DFT results

## amorphous Al2O3 with 7.2×10¹⁴ OH/cm², reaction Mo(CO)6 → Mo(CO)5* + CO at a full inhibitor layer of butylamine (bound by BuNH2 + OH* → C4H10N* + H2O; 3.6 per nm²), less one molecule per cell,, lateral cell area: 1.11 nm²
HSE06-D3(BJ)//r²SCAN+rVV10 results
remark: not checked against measurements; one patch of a glass that a learned potential made; the separated products may be too high; the slab has a lower form
ΔE_rxn (separated reactants → separated products): 0.66 eV

## aqueous equilibrium [CdCl3(H2O)3]⁻ + Cl⁻ ⇌ [CdCl4]²⁻ + 3 H2O
r²SCAN-D4/SMD//B3LYP-D4 with 12 explicit outer waters results
remark: the same calculation in ωB97M-V/SMD missed its lab check; the method's mean absolute error on like measurements is 1.9 log units
log₁₀ K_bind (25 °C): -3.3

## amorphous SiO2 with 4.1×10¹⁴ OH/cm², reaction O-H* + Hf(OiPr)4 → O-Hf(OiPr)3* + iPrOH (Hf(OiPr)4 = tetraisopropoxohafnium) at a full inhibitor layer of acetic acid (bound by AcOH + OH* → C2H3O2* + H2O; 3.4 per nm²), less one molecule per cell,, 10 Pa gas pressure, 1.45 nm² cell
transition-state theory on rev-vdW-DF2//r²SCAN+rVV10 results
remark: not checked against measurements; one patch of a glass that a learned potential made; the separated products may be too high; the slab has a lower form; with estimated vibrations
Arrhenius activation energy of the gaseous product's desorption step, 250 °C: 0.70 eV
log10 of the first-order rate constant for desorption of the gaseous product in s⁻¹ at 250 °C: 10.8

## bare Ru(0001), reaction Hf(MeCp)2Me(OMe) → Hf(MeCp)2(OMe)* + Me* (Hf(MeCp)2Me(OMe) = methoxo(methyl)bis(methylcyclopentadienyl)hafnium) at a full inhibitor layer of butanal (bound by butanal → C4H7O* + ½ H2; 3.8 per nm²), 1.57 nm² cell, gas at 10 Pa
transition-state theory on r²SCAN+rVV10 results
remark: not checked against measurements; with estimated vibrations
log₁₀ of the Arrhenius prefactor for the surface reaction starting from the adsorbed state, in s⁻¹, at 250 °C: 10.4
log10[k(250 °C)/s⁻¹] for the adsorbed precursor state reacting: -4.1

## Gd-doped polar orthorhombic Hf0.5Zr0.5O2 (Pca2₁) with Gd on 6.25% of cation sites and charge-compensating vacancies on 1.56% of O sites, (001) film, 0% biaxial strain, Hf15Zr15Gd2O63 SQS cell, single domain, axis 1 = long axis, axis 3 ∥ P (fluorite reference)
DFT-LDA results
remark: not checked against measurements
effective piezoelectric coefficient d33,f of a clamped film along the film normal: -4.35 pm/V

## Cl_O in low-density a-InGaZnO4 (4.75 g/cm³), EF at CBM, vs. ½Cl2 and ½O2, original O-site coordination: 1 Ga (1.80 Å) + 2 Zn (1.91, 2.10 Å)
HSE06 (relaxed in HSE06) results
remark: a learned potential made the glass; not checked against measurements; one site in one model
defect formation energy E^f[X^q] for q = +1: 1.23 eV
defect formation energy E^f[X^q] for q = -1: 1.96 eV

## Rh (Fm-3m), free-standing 1.35 nm thick (110) film, 10 atomic layers
DFT (r2SCAN) results
remark: magnetic here, unlike the bulk, perhaps spuriously
separation of atomic planes 1 and 2 from the top after relaxation: 1.193 Å
separation of atomic planes 2 and 3 from the top after relaxation: 1.413 Å
separation of atomic planes 3 and 4 from the top after relaxation: 1.338 Å

## Pt2Sn3 (P63/mmc), r2SCAN structure
r²SCAN with spin–orbit coupling + Boltzmann transport with a constant mean free path results
remark: the same calculation in r2SCAN missed its lab check; so anisotropic that a polycrystal's value can lie far from the mean
apparent carrier concentration from the magnitude of the mean Hall coefficient at 295 K: 6.44 ×10²² cm⁻³
μH/λ at 295 K (mean free path λ in nm): 0.604 cm²/Vs

## cyclo-C(CH2CH3)CH2CH2CH2CH2CH adsorbed on Mo(111)
r²SCAN+rVV10//rev-vdW-DF2 results
remark: the same calculation in rev-vdW-DF2 missed its lab check
chemisorption or physisorption energy (negative if bound): -1.79 eV
formation energy relative to CH4(g) and H2(g): 5.39 eV

## α-germanium, Ta at a substitutional site, global-minimum configuration found for each charge state
hybrid DFT (HSE06) results
V_rel (q = 0): 9.4 Å³
lowest (most negative or least positive) strain derivative of the formation energy among defect orientations, (001) biaxial tension, q = 0: -69 meV/%
(dE_f/dε_∥)_max over orientations, (001) biaxial strain, tension positive, q = 0: -27 meV/%
lowest slope of formation energy vs. tensile strain among defect orientations, uniaxial stress along [110], charge 0: -34 meV/%
strain derivative of the defect formation energy for uniaxial stress along [110] (tensile strain positive), charge state 0, maximum over defect orientations: -13 meV/%

## P21/c monoclinic HfO2 with 6.25% Y and 6.25% Gd cation-site substitution and 3.12% compensating O-site vacancies, zero pressure, one Hf28Y2Gd2O62 SQS
r²SCAN+rVV10 results
effective coordination number of oxygen: 3.4
d_mean(O), bond length: 2.134 Å

## amorphous In-Zn oxide (In:Zn = 1:3), In atom (neighbours O at 2.09, 2.13, 2.19, 2.20 and 2.28 Å; H at 2.00 Å; nearest metal Zn at 2.82 Å; 2.0 Å from the defect) at interstitial H (charge -1; as H on metal; nearest metals In at 2.0 Å, In at 2.1 Å, Zn at 2.4 Å, Zn at 2.6 Å and Zn at 2.7 Å)
HSE06 ΔSCF on r²SCAN geometries results
remark: not checked against measurements; a learned potential made the glass; usually not the lowest form at this charge; without the cell's charged background, about 0.2 eV higher per unit of positive charge
ΔBE(In 3d) relative to the In mean in the defect-free film: -0.41 eV

## rutile TiO2 with 2 Ti replaced by Al and 1 oxygen vacancy in a supercell of 16 formula units, (101) film strained to lattice-match IrO2, minimum-energy configuration among those sampled, P1 space group, ideal rutile coordinate system
DFT (PBEsol) results
remark: not checked against measurements; the rutile cell can't hold a distortion that may lower it; functionals give different space groups; for one orientation of the dopants
lattice parameter a: 4.627 Å
lattice parameter b: 4.473 Å
lattice constant c: 2.942 Å
volume per f.u.: 30.44 Å³
maximum deviation of the cell angles from 90°: 1.1 °

## reaction of F⁻ with the GeH2(GeH3)–H cluster model of Ge that breaks the Ge–H bond in water, extra explicit H2O: 3, etchant: 1 mol/L, pathway: direct, no adduct
ωB97M-V/C-PCM//B3LYP-D4 results
remark: this method missed its lab check; the change with temperature is unreliable; ωB97M-V's barriers for Ge and SiGe are far above those from measured etch rates
log10 of the Eyring rate constant per bond (s⁻¹) at 80 °C and 1 M etchant: -14.4

## non-crystalline In–Ga–Zn oxide with [In]:[Ga]:[Zn] = 1:1:4, Zn atom (bonded to 5 O; 3.96 Å from the defect) at interstitial H (charge +1; as a hydroxyl; nearest metals In at 2.5 Å, Zn at 2.5 Å, Zn at 2.5 Å, Zn at 2.7 Å and In at 2.8 Å)
HSE06 on r²SCAN geometries results
remark: such values missed their lab check; a learned potential made the glass; includes a lasting rearrangement of the glass
C_Q(⁶⁷Zn): 16.0 MHz

## Mn on Cu sites at the (211) twin boundary in θ-CuAl2, areal solute density 1/0.74 nm⁻²
DFT (PBEsol) results
remark: not checked against measurements
effect of solute on work of separation, per solute atom, Rice-Wang (positive = cohesion-enhancing, negative = embrittling), without solute rearrangement to other surface sites: 0.29 eV